Simulation summary

At the DFT (r2SCAN) level, Hf on Si's site in 3C-SiC [F-43m] (neutral) shows a Hf–C interatomic distance (4 closest C neighbours) of 2.09 angstrom and a Hf–C stretching force constant for the 4 nearest C neighbors of 15.3 eV/Å².